- C$_{9}$H$_{15}$NO$_{3}$ (space group P2$_{1}$, no. 4): r2SCAN+rVV10 energy above the convex hull 179 meV/atom, atomization energy per atom 4.49 eV per atom, crystallographic density D$_{x}$ 1.34 g cm⁻³
- ordered SnTe$_{0.75}$Se$_{0.25}$ (space group P2/c, no. 13): r2SCAN+rVV10 E$_{f}$ -0.31 eV per atom
- Sc₆AlBi₂ (space group P-62m): r²SCAN calculated band gap in the presence of spin-orbit coupling 0.00 eV
- CsB$_{9}$H$_{14}$ (space group P$\bar{1}$, no. 2): HSE calculated E$_{gap}$ 4.72 eV